Calculated properties

Calculations on the H$_2$O/anatase TiO$_2$(101) adsorption system with a bare substrate (coverage 0.86 × 10¹⁴ cm⁻², molecular state) with r2SCAN+rVV10 yield a shortest interfacial O-Ti bond, adsorbate O to substrate Ti of 2.25 Å, a shortest H-bond length, O-H···O, measured from the adsorbate's H to the acceptor O of 2.28 Å and a largest Δr(O–H) upon adsorption of 0.010 Å.